Calculated properties

FeRu3Pt8 (space group C2/m) by GGA-PBEsol (remark: not the ground state) => spin polarization near E_F 3.22 %, isotropic shear modulus μ (Hill approximation) 124.9 GPa, Young's modulus E in the Hill approximation 327.2 GPa, max. Γ phonon freq. (computed cell) 233.3 cm^-1, largest local magnetic moment (spin contribution) 3.098 μ_B, Poisson's ratio (Hill) 0.310
Ba2IrZnO6 (space group Fm-3m), at 3 GPa by GGA-PBEsol (remark: not the ground state) => spin polarization near E_F 33.40 %
CaCuF6 (space group R-3), -1.6% biaxial strain in the (0001) plane by r²SCAN => spin polarization near E_F 100 %, largest local magnetic moment (spin contribution) 0.662 μ_B, strain energy E_s 0.642 meV atom⁻¹, half-trace of the in-plane stress tensor (compression negative) -0.714 GPa
Pt7Ni2 (space group P-31m), at 5 GPa by HSEsol (remark: doubtful) => spin polarization near E_F -4.58 %
Na2TiCrSe4 (space group P2/m) by GGA-PBEsol => spin polarization near E_F 82.50 %, isotropic shear modulus μ (Hill approximation) 28.41 GPa, Young's modulus E in the Hill approximation 71.81 GPa, largest local magnetic moment (spin contribution) 3.077 μ_B, Poisson's ratio (Hill) 0.264, aggregate compressional wave velocity V_P 4.358 km/s
Sc4HfTiIn6 (space group I4/mmm) by r²SCAN => spin polarization near E_F 16.84 %
Au2CrO2 (space group P-3m1), -1% biaxial strain in the (0001) plane by GGA-PBEsol => spin polarization near E_F 84.14 %, largest local magnetic moment (spin contribution) 2.248 μ_B, strain energy E_s 2.471 meV atom⁻¹, half-trace of the in-plane stress tensor (compression negative) -3.027 GPa
NiPt3 (space group Pm-3m), on the lattice of TaPt3 by r²SCAN (remark: doubtful) => spin polarization near E_F -49.65 %
BaIrPdO6 (space group P312), -2.4% biaxial strain in the (0001) plane, other dimensions held by GGA-PBEsol => spin polarization near E_F 3.67 %, largest local magnetic moment (spin contribution) 1.006 μ_B, strain energy E_s 14.92 meV atom⁻¹, half-trace of the in-plane stress tensor (compression negative) -7.073 GPa
Pt2Rh3Au4 (space group Fmm2) by r²SCAN => spin polarization near E_F -35.57 %, max. Γ phonon freq. (computed cell) 182.3 cm^-1, largest local magnetic moment (spin contribution) 0.969 μ_B, mixing energy relative to Pt5Au4 and Rh5Au4 in the I4/mmm structure -12.42 meV atom⁻¹
LaTi2InC (space group P4/mmm), on the lattice of LaTi2AlC by HSE => spin polarization near E_F 43.50 %, largest local magnetic moment (spin contribution) 0.788 μ_B
InMnSn (space group P4/nmm) by GGA-PBEsol (remark: doubtful) => spin polarization near E_F -25.16 %